First-principles data

formula & space group & case & functional & result \\
\hline
GaAlPSb & R3m, No. 160 & (11$\bar{2}$0) facet, 4.1-Å-thick slab & PBEsol & calculated band gap 1.61 eV \\
Al$_{3}$InAs$_{2}$Sb$_{2}$ & Fmm2, No. 42 & - & PBE & volume 28.3 Å³ per atom \\
Pt$_{2}$GeSi & Pmc2$_{1}$, No. 26 & (0 1 0) facet, 18.3-Å-thick slab & PBE & work function 4.61 eV \\
PtCo$_{2}$Si$_{6}$ & Immm, No. 71 & (0 0 1) facet, 5.8-Å-thick slab & PBE & surface energy 1.65 J/m² \\